Simulation summary

B20 NiSi (P213) by SevenNet-0 (machine-learned potential) -> E_f -0.5 eV per atom [experiment: NiSi (Pnma): formation enthalpy = -89.9 kJ/mol (298 K)]
Ni2Zn2SbAs (P4mm, tetragonal) by optB88-vdW -> N(E) within ~0.2 eV of E_F 0.450 states/eV per atom
Au2CuSn3 (P-3m1, trigonal) by PBE (remark: doubtful: it includes the strain energy of another functional's geometry) -> E_f -0.1 eV per atom
LuZn3PAs2 (P-6m2, hexagonal), -1% uniaxial strain along [0001] by LDA -> atomic volume 23 Å³ per atom
Al2Ga2SiO8 (C2/m, monoclinic), +1.6% uniaxial strain along [100] by PBEsol -> atomic volume 10 Å³ per atom
Ge4WZrO8 (P2/m) by PBE (remark: doubtful) -> N(E) within ~0.4 eV of E_F 0.240 states/eV per atom
GaSe, freestanding sheet by PBEsol -> a-axis lattice constant 3.739 Å, average nearest-neighbor distance ⟨d_NN⟩ 2.445 Å, geometric thickness (center to center of the outermost atoms) 4.785 Å, shortest bond length from Ga to its first coordination sphere 2.431 Å, distance from Ga to its farthest first-shell neighbor 2.459 Å
cubic Laves phase SrPd2, on the lattice of SrRh2 by PBEsol -> lowest Γ-point phonon frequency excluding acoustic modes (imaginary reported as negative) 84.60 1/cm
MgZnSSe (P3m1, trigonal) by PBEsol -> atomic volume 22 Å³ per atom
Cd2ZnSeTe2 (Imm2), +3% biaxial strain in the (100) plane, other dimensions held by SevenNet-0 (machine-learned potential) -> strain energy per atom 14.80 meV per atom, mean in-plane stress σ_∥ (positive = tensile) 2.343 GPa
ordered W0.5Mo0.5S2 (P-6m2, hexagonal) by r²SCAN+D3(BJ) -> a-axis lattice constant 3.169 Å, unit cell dimension c 12.36 Å, ρ_calc 6.305 g/cc, average nearest-neighbor distance ⟨d_NN⟩ 2.403 Å, shortest bond length from S to its first coordination sphere 2.400 Å, distance from S to its farthest first-shell neighbor 2.405 Å
C15 HfZn2 by WC -> N(E) within ~0.2 eV of E_F 1.164 states/eV per atom